Simulation summary

Q: What does PBEsol on rescaled r2SCAN geometries give for an unsupported (111) film with a thickness of 3.11 nm, made of Ir (Fm-3m) (14 layers of atoms, upper face decorated with ordered hydrogen adatoms (7.8 nm⁻²), J ∥ [1-21], T = 300 K) (remark: not checked against measurements)?
A: The ballistic conductance per width (Fermi level shifted by -0.2 eV) is 59.9 G₀/nm, the ballistic conductance per width (Fermi level shifted by -0.1 eV) is 59.9 G₀/nm, the ballistic conductance per width (Fermi level shifted by +0.1 eV) is 61.2 G₀/nm and the ballistic conductance per width (Fermi level shifted by +0.2 eV) is 60.7 G₀/nm.